First-principles data

3R-MoS₂ [#160], Sb atom occupying a S lattice site (Sb_S) (site 2 of 2), 1 in 32
functional: r2SCAN+D3(BJ)
unit-cell edge length a: 3.186 angstrom
c lattice constant: 18.36 angstrom
average bond length at the dopant site (3 nearest neighbors): 2.720 angstrom
relative change in mean atomic volume: 0.491 %

wolframite NiWO₄, H atom occupying an O lattice site (H_O) (next to 1 Ni and 2 W), 6.25% H
functional: r2SCAN meta-GGA
remark: not the ground state
unit-cell edge length a: 4.578 angstrom
lattice constant b: 5.671 angstrom
c lattice constant: 4.899 angstrom
average bond length at the dopant site (3 nearest neighbors): 2.061 angstrom
relative change in mean atomic volume: -0.013 %

monoclinic MgZn₂Te₃ [#9], Se atom occupying a Te lattice site (Se_Te) (site 3 of 3), 1 in 18
functional: r2SCAN meta-GGA
unit-cell edge length a: 7.601 angstrom
lattice constant b: 13.19 angstrom
c lattice constant: 7.576 angstrom
average bond length at the dopant site (4 nearest neighbors): 2.535 angstrom
relative change in mean atomic volume: -1.262 %

rhombohedral Ga₂Al₃BN₆ [#146], Fe atom occupying a Ga lattice site (Fe_Ga) (site 2 of 2), 1 in 8
functional: r2SCAN meta-GGA
unit-cell edge length a: 5.279 angstrom
c lattice constant: 14.71 angstrom
average bond length at the dopant site (4 nearest neighbors): 1.969 angstrom
relative change in mean atomic volume: 0.132 %